| Formula | Symmetry | Functional | Result |
|---|---|---|---|
| Au<sub>2</sub>InAlTe<sub>4</sub> | I-4, No. 82 | r2SCAN + spin-orbit coupling | valence-band spin splitting 1 meV; spin-splitting parameter α of the valence band 0.25 eV Å; energy separation of the spin-split conduction bands 7 meV; SOC-induced spin-splitting parameter α (conduction band) 1.1 eV Å |
| LaCuSnS<sub>3</sub> | P2<sub>1</sub>/m, No. 11 | r2SCAN + spin-orbit coupling | valence-band spin splitting 0.00 meV; spin-splitting parameter α of the valence band 0.00 eV Å; energy separation of the spin-split conduction bands 0.00 meV; SOC-induced spin-splitting parameter α (conduction band) 0.00 eV Å |
| BaSr<sub>2</sub>H<sub>6</sub> | Immm, No. 71 | r2SCAN + spin-orbit coupling | valence-band spin splitting 0.00 meV; spin-splitting parameter α of the valence band 0.00 eV Å; energy separation of the spin-split conduction bands 0.00 meV; SOC-induced spin-splitting parameter α (conduction band) 0.00 eV Å |
| Cs<sub>2</sub>RbCd<sub>2</sub>F<sub>7</sub> | I4/mmm, No. 139 | r2SCAN + spin-orbit coupling | valence-band spin splitting 0.00 meV; spin-splitting parameter α of the valence band 0.00 eV Å; energy separation of the spin-split conduction bands 0.00 meV; SOC-induced spin-splitting parameter α (conduction band) 0.00 eV Å |
| Nb<sub>4</sub>Co<sub>5</sub>Sb<sub>5</sub> | I-4, No. 82 | r2SCAN + spin-orbit coupling | valence-band spin splitting 4 meV; spin-splitting parameter α of the valence band 0.11 eV Å; energy separation of the spin-split conduction bands 19 meV; SOC-induced spin-splitting parameter α (conduction band) 0.19 eV Å |
| chromic anhydride (CrO<sub>3</sub>) | Pmc2<sub>1</sub>, No. 26 | r2SCAN + spin-orbit coupling | valence-band spin splitting 10 meV; energy separation of the spin-split conduction bands 0.00 meV; SOC-induced spin-splitting parameter α (conduction band) 0.11 eV Å |
| RbLa2NbO6 | C2/m | r2SCAN + spin-orbit coupling | valence-band spin splitting 0.00 meV; spin-splitting parameter α of the valence band 0.00 eV Å; energy separation of the spin-split conduction bands 0.00 meV; SOC-induced spin-splitting parameter α (conduction band) 0.00 eV Å |
| C<sub>16</sub>H<sub>14</sub>O<sub>2</sub> | P2<sub>1</sub>, No. 4 | r2SCAN + spin-orbit coupling | valence-band spin splitting 1 meV; energy separation of the spin-split conduction bands 0.00 meV |
| CsPb<sub>3</sub>Cl<sub>7</sub> | C2/m, No. 12 | r2SCAN + spin-orbit coupling | valence-band spin splitting 0.00 meV; spin-splitting parameter α of the valence band 0.00 eV Å; energy separation of the spin-split conduction bands 0.00 meV; SOC-induced spin-splitting parameter α (conduction band) 0.00 eV Å |
| LiCuZrSe3 | P21/m | r2SCAN + spin-orbit coupling | valence-band spin splitting 0.00 meV; spin-splitting parameter α of the valence band 0.00 eV Å; energy separation of the spin-split conduction bands 0.00 meV; SOC-induced spin-splitting parameter α (conduction band) 0.00 eV Å |
| InHfF<sub>5</sub> | P2<sub>1</sub>/c, No. 14 | r2SCAN + spin-orbit coupling | valence-band spin splitting 0.00 meV; spin-splitting parameter α of the valence band 0.00 eV Å; energy separation of the spin-split conduction bands 0.00 meV; SOC-induced spin-splitting parameter α (conduction band) 0.00 eV Å |
| Lu<sub>2</sub>Te<sub>5</sub>O<sub>13</sub> | P-1, No. 2 | r2SCAN + spin-orbit coupling | valence-band spin splitting 0.00 meV; spin-splitting parameter α of the valence band 0.00 eV Å; energy separation of the spin-split conduction bands 0.00 meV; SOC-induced spin-splitting parameter α (conduction band) 0.00 eV Å |
| AgSbSO<sub>2</sub>F<sub>6</sub> | P2<sub>1</sub>/c, No. 14 | r2SCAN + spin-orbit coupling | valence-band spin splitting 0.00 meV; spin-splitting parameter α of the valence band 0.00 eV Å; energy separation of the spin-split conduction bands 0.00 meV; SOC-induced spin-splitting parameter α (conduction band) 0.00 eV Å |
| Ag₂CeBa₂Se₅ | C2/m | r2SCAN + spin-orbit coupling | valence-band spin splitting 0.00 meV; spin-splitting parameter α of the valence band 0.00 eV Å; energy separation of the spin-split conduction bands 0.00 meV; SOC-induced spin-splitting parameter α (conduction band) 0.00 eV Å |
| niobium(V) oxynitride (NbON) | P2<sub>1</sub>/m, No. 11 | r2SCAN + spin-orbit coupling | valence-band spin splitting 0.00 meV; spin-splitting parameter α of the valence band 0.00 eV Å; energy separation of the spin-split conduction bands 0.00 meV; SOC-induced spin-splitting parameter α (conduction band) 0.00 eV Å |
| H₄KN₂Rb | Pm | r2SCAN + spin-orbit coupling | valence-band spin splitting 0.00 meV; energy separation of the spin-split conduction bands 0.00 meV |